Simulation summary

Within r²SCAN, CdHgS2 (space group Pmc21) (1 + 1 superlattice) is found to have a direction-averaged hole mass m_h (harmonic mean) of 0.235 m_e.

Sc2CdHgIn2C4 (space group P-4m2) (2 + 2 superlattice) was studied in PBE, where its mean atomic volume equals 17.5 Å³ per atom.